## diamond (carbon), monovacancy paired with a substitutional beryllium atom, q = -2, S = 1, approx. C3v
DFT-HSE06 results
remark: such values missed their lab check; not corrected for spin contamination
spin-spin dipolar zero-field splitting parameter D: 2974 MHz
unsigned ZFS E value (electron spin dipolar term only): 0.00 MHz

## 4H-carborundum, silicon-site mercury, 4H phase, S = 3/2 center at the Si h site, net charge +1 e, local symmetry close to C_3v
PBEsol on HSE06 geometries results
remark: such values missed their lab check; not corrected for spin contamination; values under 150 MHz may be the supercell's
spin-spin dipolar zero-field splitting parameter D: 105 MHz
unsigned ZFS E value (electron spin dipolar term only): 0.00 MHz